First-principles data

compound	system	method	remark	intensity-weighted average harmonic wavenumber [cm^-1]
β-Si₃N₄(0001) with surface densities of 6.0 nm⁻² for NH₂ and 6.0 nm⁻² for NH	band of the bend of CH bonded to two C and Ru (mixed with the C-C stretch of CH bonded to two C and Ru; the highest in wavenumber of 4 such; 2 modes per cell) at the reacting site after the step N-H* + RuCp2 → N-Ru(C5H5)* + CpH, cell area 1.5 nm²	rev-vdW-DF2	such values missed their lab check in r2SCAN+rVV10; the product may have lower forms	1386